| formula | space group | case | functional | remark | density of states within about 0.4 eV of the Fermi level [states/eV per atom] |
|---|---|---|---|---|---|
| Ir2Si | Pnma | - | DFT (r2SCAN) | - | 0.457 |
| BaSrCu₆Si₂ | #11 | superlattice with 2/2 periodicity | DFT (r2SCAN) | - | 0.420 |
| L12 TiPt₃ | - | - | hybrid DFT (HSE06) | doubtful: the average over energy may be far from the value at the Fermi level itself, and can even change the other way | 0.328 |
| NbMoSe4 | R3m | 4 + 4 superlattice | rev-vdW-DF2 | - | 0.395 |